| crystal | symmetry | system | method | remark | result |
|---|---|---|---|---|---|
| amorphous oxide with a metal composition of In:Ga:Zn = 1:4:1 | - | O atom (neighbours Ga at 1.82 Å (which has 4 O), Ga at 1.98 Å (5 O), In at 2.22 Å (5 O)), no defects, quench #7 | DFT (r2SCAN) | not checked against measurements; a learned potential made the glass | initial-state O 1s binding-energy shift (relative to its element's mean in the defect-free film) -0.21 eV |
| Mo₃Si | #223 | substitutional Co on the Mo site | PBEsol on r²SCAN geometries | not checked against measurements | solution energy (against bulk Co and bulk Mo) 1.11 eV |